DFT (r2SCAN) gives HfWO₅ (No. 25) (remark: doubtful) a hole effective mass (harmonic mean over directions) of 1.169 m0.
SevenNet-l3i5 (machine-learned potential) predicts that Cs₂LiGaCl₆ (No. 123) has a lowest optical phonon frequency at Γ (imaginary shown as negative) of -150.9 cm-1.
DFT-PBE predicts that ordered Ga₀.₆Al₀.₄Sb (No. 160) (external pressure of 1.5 GPa) has a calculated E_gap of 0.24 eV. In experiments on Ga0.6Al0.4Sb (alloy, F-43m), the band gap is 1.16 eV (300 K, cast ingot, p-type 8.6e17 to 2.8e18 cm-3, optical).
DFT-PBEsol predicts that Au4Ag (C2/m) (+1% uniaxial strain along [010]) has a longest Au–X distance (X = first-shell neighbor) of 2.916 Å and a ⟨ε⊥⟩ of -0.421 %.